Simulation summary

DD-RSH-CAM run on ordered Cs0.5Rb0.5O (No. 20) finished: computed VBM–CBM gap = 5.63 eV